Calculated properties

non-crystalline Al₂O₃ with 7.2 surface OH groups per square nanometer, reaction O-H* + MoO2Br2 → O-MoO2Br* + HBr at a full inhibitor layer of acetylacetone (enol) (bound by Hacac + OH* → C5H7O2* + H2O; 3.6 per nm²), less one molecule per cell,, 10 Pa gas pressure, 1.11 nm² cell by transition-state theory on rev-vdW-DF2//r²SCAN+rVV10 (remark: not checked against measurements; an unconfirmed saddle; one patch of a glass that a learned potential made; the slab has a lower form; with estimated vibrations) → Arrhenius activation energy for reaction from the adsorbed state (400 °C) 0.48 eV, log k (base 10, k in s⁻¹) for the surface reaction from the adsorbed state at 400 °C 9.6, log10 of the reverse rate constant in s⁻¹ at 400 °C 11.4, log10 of the reactive uptake coefficient at 400 °C -2.6
tetragonal (P42/nmc) HfO2 with Zr on 75% of the cation sites, with the dopants filling adjacent cation planes in turn, normal to the polar phase's c axis, stress-free, Zr24Hf8O64 cell by HSE06 on r²SCAN+rVV10 geometries (remark: not checked against measurements) → E_HOMO − E_HOMO(polar Pca2_1 phase), anion-aligned -0.21 eV, conduction-band-minimum shift from the polar Pca21 phase's value, anion-aligned 0.03 eV